First-principles data

* zinc-blende CdTe (110) surface (space group F-43m), 4.7-Å-thick slab: PBE+D3(BJ) (remark: doubtful: it includes the strain energy of another functional's geometry) surface energy 0.3 J/m2
* orthorhombic CoMnSi (space group Pnma): PBEsol density of states within about 0.4 eV of the Fermi level 0.699 states/eV per atom, spin polarisation near the Fermi level -21.43 %, largest spin moment on one atom 2.695 μB [lab value: ordered moment = 2.6 μB (TiNiSi type, for Mn)]
* orthorhombic GeSi3O8 (space group Immm): B3LYP calculated widest gap near the Fermi level 6.198 eV, calculated gap between filled and empty levels 6.198 eV
* EuRu4P12 (space group Im-3), neutral Eu interstitial, 34-atom cell: r2SCAN net spin moment of the cell 18.68 μB, largest spin moment on one atom 6.619 μB
* InAlN2 (space group P3m1): PBE lattice constant a 3.336 Å, lattice constant c 5.494 Å, density 5.324 g/cm³, mean distance to the nearest neighbour 1.969 Å, shortest distance between two atoms 1.881 Å
* orthorhombic Cs2SiAsP (space group Ima2): PBEsol volume 34 Å³/atom
* trigonal MoWN2 (space group P3m1), neutral interstitial C atom, 32-site supercell: r2SCAN density of states within about 0.4 eV of the Fermi level 0.338 states/eV per atom
* WMoS3Te (space group P3m1), neutral Mo-on-W antisite, 24-atom cell, from the pure elements: r2SCAN (remark: doubtful: it includes the strain energy of another functional's geometry) formation energy -0.5 eV
* rhombohedral GeSb2S2Te2 (space group R3m): PBEsol (remark: doubtful) hole mass (harmonic mean over directions) 0.909 m_e
* monoclinic Zn3CdMgO5 (space group Cm): PBEsol formation energy -1.6 eV/atom
* hcp Ru (space group P63/mmc): r²SCAN+SOC density of states within about 0.4 eV of the Fermi level 0.779 states/eV per atom
* Pt2Mo-type VNi2 (space group Immm), (001) surface, 3.8 Å film: PBEsol work function 5.1 eV
* ZrTiN2 (space group P3m1), Nb substituting for Zr, 1 in 9: PBEsol substitution energy 1.0 eV
* trigonal GaInSc2O6 (10-10) surface (space group P-3m1), 11.7-Å-thick slab: rSCAN (remark: doubtful: it includes the strain energy of another functional's geometry) surface energy 0.9 J/m2
* trigonal Al4Se3S (space group P3m1), Si dopant on an Al site (site 2 of 4), substituted fraction x = 1/16: PBE0 calculated gap between filled and empty levels 0.000 eV
* Ru3Pt5 (space group C2/m), neutral Ru-on-Pt antisite (next to 7 Pt and 5 Ru), 24-atom cell: optB88-vdW density of states within about 0.4 eV of the Fermi level 1.059 states/eV per atom